Calculated properties

Task: estimate the r2SCAN result for an In atom (bonded to 6 O at 2.08 to 2.45 Å) in In-Ga-Zn oxide (amorphous, 4:1:1 metal atomic ratio) (pristine, quenched model 7) (remark: such values missed their lab check, which had only other elements; a learned potential made the glass).
Answer: ¹¹⁵In quadrupolar coupling constant C_Q -212 MHz and quadrupole asymmetry parameter η 0.28

Q: What does HSE06 on r2SCAN geometries give for an In atom (bonded to 5 O at 2.01 to 2.23 Å) in amorphous ternary oxide containing indium and gallium in a mole ratio of 1 to 5 (pristine, quenched model 5) (remark: such values missed their lab check, which had only other elements; a learned potential made the glass)?
A: The ¹¹⁵In quadrupolar coupling constant C_Q is -286 MHz.

Q: What does r2SCAN give for an In atom (bonded to 6 O; to 5 O without the defect; 3.55 Å from the defect) at an O vacancy with one H 2.8 Å away (charge -1; as H on metal; the missing O was bonded to 3 In; the metals nearest to the vacant site are In at 1.4 Å, Zn at 2.0 Å, Zn at 2.4 Å, In at 2.5 Å and Zn at 3.2 Å) in amorphous In-Zn oxide (In:Zn = 2:1) (remark: such values missed their lab check, which had only other elements; a learned potential made the glass; the structure isn't a minimum in HSE06; it may ionize in a larger cell; metals trap two of the electrons, and in HSE06 such forms are almost never as stable as charge +1)?
A: The ¹¹⁵In quadrupolar coupling constant C_Q is -107 MHz and the quadrupole asymmetry parameter η is 0.68.

Task: estimate the HSE06 on r2SCAN geometries result for an In atom (bonded to 4 O; 3.90 Å from the defect) at an O vacancy (charge 0; the missing O was bonded to 3 In; nearest metals In at 1.9 Å, In at 2.0 Å, In at 2.6 Å, Ga at 2.7 Å and Ga at 3.2 Å) in amorphous In-Ga-Zn oxide (In:Ga:Zn = 2:1:3) (remark: such values missed their lab check, which had only other elements; a learned potential made the glass).
Answer: ¹¹⁵In quadrupolar coupling constant C_Q -127 MHz